Calculated properties

Ti3S4Te2 (space group P-3m1, trigonal), (0001)-plane biaxial strain: -2.25%
functional: sX-LDA
electronic density of states near the Fermi level (within about 0.2 eV): 0.276 states/eV per atom